Relaxed structures from a DFT study of atomic Cl adsorbed on Al/Rh-terminated RhAl(110) precovered with 5.9 Cl per nm²

They can include metastable forms and reference structures, such as a clean host or a free molecule. Learned potentials proposed many of the starting structures, and made any amorphous part.

A slab (Al32Cl7Rh32), relaxed in rev-vdW-DF2 with the first 32 atoms held:
71
Lattice="10.3569 0 0 -3.4523 9.7646 0 0 0 22.5" pbc="T T F"
Rh 0.863 1.221 6
Al 3.452 1.221 6
Rh 6.042 1.221 6
Al 8.631 1.221 6
Al 0 3.662 6
Rh 2.589 3.662 6
Al 5.178 3.662 6
Rh 7.768 3.662 6
Rh -0.863 6.103 6
Al 1.726 6.103 6
Rh 4.315 6.103 6
Al 6.905 6.103 6
Al -1.726 8.544 6
Rh 0.863 8.544 6
Al 3.452 8.544 6
Rh 6.042 8.544 6
Al 0 0 8.114
Rh 2.589 0 8.114
Al 5.178 0 8.114
Rh 7.768 0 8.114
Rh -0.863 2.441 8.114
Al 1.726 2.441 8.114
Rh 4.315 2.441 8.114
Al 6.905 2.441 8.114
Al -1.726 4.882 8.114
Rh 0.863 4.882 8.114
Al 3.452 4.882 8.114
Rh 6.042 4.882 8.114
Rh -2.589 7.324 8.114
Al 0 7.324 8.114
Rh 2.589 7.324 8.114
Al 5.179 7.324 8.114
Rh 0.853 1.225 10.183
Al 3.454 1.226 10.184
Rh 6.036 1.221 10.214
Al 8.625 1.234 10.201
Al -0.003 3.679 10.221
Rh 2.583 3.676 10.206
Rh 7.756 3.672 10.213
Rh -0.878 6.114 10.223
Al 1.726 6.111 10.244
Rh 4.312 6.1 10.226
Al -1.736 8.547 10.218
Rh 0.873 8.529 10.195
Al 3.456 8.538 10.231
Rh 6.023 8.541 10.191
Al 5.167 3.666 10.25
Al 6.899 6.115 10.253
Rh 2.556 0.067 12.137
Rh 7.827 0.03 12.194
Rh 4.215 2.428 12.207
Rh 9.417 2.516 12.168
Rh 0.764 4.965 12.228
Rh 2.525 7.411 12.247
Rh 7.688 7.445 12.249
Rh 5.962 4.956 12.254
Al -0.007 0.056 12.428
Al 1.666 2.488 12.402
Al 1.731 9.755 12.416
Al 6.824 2.504 12.457
Al 3.437 4.863 12.492
Al 8.592 4.912 12.517
Al -0.01 7.351 12.506
Al 5.165 7.351 12.553
Cl 4.066 0.84 14.266
Cl 7.288 1.253 14.334
Cl 0.332 1.602 14.284
Cl 2.058 4.518 14.353
Cl 7.232 4.691 14.41
Cl 3.876 7.372 14.44
Cl -1.258 7.526 14.409

A slab (Al32Cl7Rh32), relaxed in rev-vdW-DF2 with the first 32 atoms held:
71
Lattice="10.3569 0 0 -3.4523 9.7646 0 0 0 22.5" pbc="T T F"
Rh 0.863 1.221 6
Al 3.452 1.221 6
Rh 6.042 1.221 6
Al 8.631 1.221 6
Al 0 3.662 6
Rh 2.589 3.662 6
Al 5.178 3.662 6
Rh 7.768 3.662 6
Rh -0.863 6.103 6
Al 1.726 6.103 6
Rh 4.315 6.103 6
Al 6.905 6.103 6
Al -1.726 8.544 6
Rh 0.863 8.544 6
Al 3.452 8.544 6
Rh 6.042 8.544 6
Al 0 0 8.114
Rh 2.589 0 8.114
Al 5.178 0 8.114
Rh 7.768 0 8.114
Rh -0.863 2.441 8.114
Al 1.726 2.441 8.114
Rh 4.315 2.441 8.114
Al 6.905 2.441 8.114
Al -1.726 4.882 8.114
Rh 0.863 4.882 8.114
Al 3.452 4.882 8.114
Rh 6.042 4.882 8.114
Rh -2.589 7.324 8.114
Al 0 7.324 8.114
Rh 2.589 7.324 8.114
Al 5.179 7.324 8.114
Rh 0.849 1.233 10.214
Al 3.447 1.24 10.221
Rh 6.033 1.236 10.206
Rh 2.572 3.674 10.224
Al 5.176 3.671 10.244
Rh 7.763 3.66 10.226
Rh -0.884 6.102 10.191
Al 1.715 6.108 10.219
Rh 4.323 6.089 10.196
Al 6.906 6.098 10.232
Rh 6.034 8.546 10.214
Al -1.734 8.56 10.202
Rh 0.851 8.55 10.184
Al 3.451 8.551 10.185
Al 8.616 1.227 10.251
Al -0.008 3.676 10.252
Rh 2.555 7.392 12.139
Rh 2.508 0.079 12.17
Rh 4.213 2.526 12.228
Rh 0.78 5.008 12.247
Rh 5.975 4.971 12.246
Rh -2.535 7.357 12.195
Rh 4.211 9.753 12.208
Rh 9.411 2.518 12.254
Al 5.114 0.049 12.403
Al 5.18 7.315 12.414
Al -0.011 7.382 12.425
Al 10.269 0.066 12.453
Al 6.887 2.423 12.493
Al 1.685 2.473 12.521
Al 3.44 4.911 12.506
Al 8.615 4.913 12.548
Cl 4.071 8.169 14.266
Cl 7.296 8.595 14.332
Cl 0.337 8.931 14.282
Cl 5.509 2.088 14.354
Cl 0.322 2.268 14.412
Cl 7.331 4.942 14.438
Cl 2.193 5.1 14.408

A slab (Al32Cl7Rh32), relaxed in rev-vdW-DF2 with the first 32 atoms held:
71
Lattice="10.3569 0 0 -3.4523 9.7646 0 0 0 22.5" pbc="T T F"
Rh 0.863 1.221 6
Al 3.452 1.221 6
Rh 6.042 1.221 6
Al 8.631 1.221 6
Al 0 3.662 6
Rh 2.589 3.662 6
Al 5.178 3.662 6
Rh 7.768 3.662 6
Rh -0.863 6.103 6
Al 1.726 6.103 6
Rh 4.315 6.103 6
Al 6.905 6.103 6
Al -1.726 8.544 6
Rh 0.863 8.544 6
Al 3.452 8.544 6
Rh 6.042 8.544 6
Al 0 0 8.114
Rh 2.589 0 8.114
Al 5.178 0 8.114
Rh 7.768 0 8.114
Rh -0.863 2.441 8.114
Al 1.726 2.441 8.114
Rh 4.315 2.441 8.114
Al 6.905 2.441 8.114
Al -1.726 4.882 8.114
Rh 0.863 4.882 8.114
Al 3.452 4.882 8.114
Rh 6.042 4.882 8.114
Rh -2.589 7.324 8.114
Al 0 7.324 8.114
Rh 2.589 7.324 8.114
Al 5.179 7.324 8.114
Rh 0.881 1.206 10.223
Rh 6.027 1.231 10.203
Al 8.629 1.234 10.221
Rh 7.783 3.645 10.201
Al 0.016 3.668 10.22
Rh 2.578 3.666 10.213
Al 5.174 3.664 10.225
Rh -0.87 6.102 10.209
Al 1.728 6.114 10.238
Rh 4.319 6.092 10.217
Al 6.916 6.096 10.22
Al -1.728 8.543 10.211
Rh 0.868 8.531 10.192
Al 3.461 8.547 10.22
Rh 6.026 8.551 10.193
Al 3.452 1.212 10.251
Rh 4.384 2.425 12.239
Rh -0.868 2.51 12.199
Rh 0.936 4.888 12.213
Rh 6.029 4.916 12.199
Rh -2.558 7.328 12.19
Rh 2.587 7.412 12.231
Rh 4.39 9.759 12.205
Rh -0.829 9.674 12.25
Al 5.163 0.024 12.388
Al 10.323 0.019 12.399
Al 1.788 2.407 12.444
Al 6.926 2.446 12.478
Al -1.713 4.878 12.477
Al 3.459 4.887 12.5
Al 0.02 7.306 12.474
Al 5.213 7.317 12.456
Cl 0.476 2.494 14.339
Cl -2.364 8.987 14.276
Cl 7.103 1.115 14.379
Cl 3.829 3.613 14.409
Cl 7.374 4.896 14.402
Cl 0.367 6.155 14.418
Cl 3.963 7.21 14.391

A slab (Al32Cl7Rh32), relaxed in rev-vdW-DF2 with the first 32 atoms held:
71
Lattice="10.3569 0 0 -3.4523 9.7646 0 0 0 22.5" pbc="T T F"
Rh 0.863 1.221 6
Al 3.452 1.221 6
Rh 6.042 1.221 6
Al 8.631 1.221 6
Al 0 3.662 6
Rh 2.589 3.662 6
Al 5.178 3.662 6
Rh 7.768 3.662 6
Rh -0.863 6.103 6
Al 1.726 6.103 6
Rh 4.315 6.103 6
Al 6.905 6.103 6
Al -1.726 8.544 6
Rh 0.863 8.544 6
Al 3.452 8.544 6
Rh 6.042 8.544 6
Al 0 0 8.114
Rh 2.589 0 8.114
Al 5.178 0 8.114
Rh 7.768 0 8.114
Rh -0.863 2.441 8.114
Al 1.726 2.441 8.114
Rh 4.315 2.441 8.114
Al 6.905 2.441 8.114
Al -1.726 4.882 8.114
Rh 0.863 4.882 8.114
Al 3.452 4.882 8.114
Rh 6.042 4.882 8.114
Rh -2.589 7.324 8.114
Al 0 7.324 8.114
Rh 2.589 7.324 8.114
Al 5.179 7.324 8.114
Rh 0.857 1.221 10.214
Al 3.447 1.234 10.201
Rh 6.032 1.225 10.183
Al 8.632 1.226 10.184
Rh 2.578 3.672 10.213
Al 5.176 3.679 10.221
Rh 7.761 3.676 10.207
Rh -0.866 6.1 10.226
Rh 4.301 6.114 10.223
Al 6.904 6.111 10.244
Al -1.723 8.538 10.231
Rh 0.844 8.541 10.19
Al 3.443 8.547 10.218
Rh 6.051 8.529 10.195
Al -0.012 3.666 10.25
Al 1.72 6.115 10.253
Rh 7.735 0.067 12.137
Rh 2.648 0.03 12.195
Rh 9.394 2.428 12.207
Rh 4.238 2.516 12.168
Rh 5.942 4.965 12.228
Rh 2.509 7.445 12.249
Rh 7.704 7.412 12.247
Rh 0.783 4.956 12.254
Al 5.171 0.056 12.428
Al 6.844 2.488 12.401
Al -3.448 9.755 12.416
Al 1.646 2.504 12.457
Al 3.414 4.912 12.517
Al 8.616 4.863 12.493
Al 5.168 7.351 12.506
Al -0.013 7.351 12.553
Cl 9.245 0.839 14.266
Cl 2.109 1.253 14.334
Cl 5.51 1.603 14.284
Cl 7.236 4.519 14.354
Cl 2.054 4.69 14.41
Cl -1.303 7.372 14.44
Cl 3.92 7.526 14.409

A slab (Al32Cl7Rh32), relaxed in rev-vdW-DF2 with the first 32 atoms held:
71
Lattice="10.3569 0 0 -3.4523 9.7646 0 0 0 22.5" pbc="T T F"
Rh 0.863 1.221 6
Al 3.452 1.221 6
Rh 6.042 1.221 6
Al 8.631 1.221 6
Al 0 3.662 6
Rh 2.589 3.662 6
Al 5.178 3.662 6
Rh 7.768 3.662 6
Rh -0.863 6.103 6
Al 1.726 6.103 6
Rh 4.315 6.103 6
Al 6.905 6.103 6
Al -1.726 8.544 6
Rh 0.863 8.544 6
Al 3.452 8.544 6
Rh 6.042 8.544 6
Al 0 0 8.114
Rh 2.589 0 8.114
Al 5.178 0 8.114
Rh 7.768 0 8.114
Rh -0.863 2.441 8.114
Al 1.726 2.441 8.114
Rh 4.315 2.441 8.114
Al 6.905 2.441 8.114
Al -1.726 4.882 8.114
Rh 0.863 4.882 8.114
Al 3.452 4.882 8.114
Rh 6.042 4.882 8.114
Rh -2.589 7.324 8.114
Al 0 7.324 8.114
Rh 2.589 7.324 8.114
Al 5.179 7.324 8.114
Rh 0.881 1.206 10.223
Rh 6.027 1.231 10.202
Al 8.629 1.234 10.221
Rh 7.782 3.645 10.201
Al 0.016 3.668 10.221
Rh 2.578 3.665 10.214
Al 5.174 3.664 10.225
Rh -0.869 6.102 10.208
Al 1.728 6.114 10.239
Rh 4.319 6.092 10.216
Al 6.916 6.096 10.22
Al -1.728 8.543 10.211
Rh 0.868 8.531 10.192
Al 3.461 8.547 10.221
Rh 6.025 8.55 10.193
Al 3.452 1.212 10.251
Rh 4.385 2.424 12.24
Rh -0.867 2.51 12.199
Rh 0.935 4.889 12.214
Rh 6.029 4.917 12.199
Rh -2.557 7.328 12.19
Rh 2.587 7.412 12.232
Rh 4.39 9.76 12.206
Rh -0.829 9.673 12.251
Al 5.162 0.024 12.384
Al 10.323 0.019 12.398
Al 1.789 2.407 12.443
Al 6.925 2.446 12.479
Al -1.712 4.878 12.474
Al 3.459 4.887 12.498
Al 0.02 7.306 12.475
Al 5.213 7.317 12.456
Cl 0.479 2.496 14.338
Cl -2.366 8.988 14.275
Cl 7.116 1.122 14.381
Cl 3.831 3.615 14.408
Cl 7.376 4.902 14.4
Cl 0.37 6.157 14.419
Cl 3.964 7.214 14.391
